DFT results

La/H co-substituted polar orthorhombic HfO2, La at 6.25% of the cation sublattice and H at 3.12% of the anion sublattice, stress-free, Hf30La2O62H2 SQS supercell, one configuration; DFT (LDA) (remark: not checked against measurements); bulk modulus (Voigt–Reuss–Hill average): 222 GPa; G_H: 110 GPa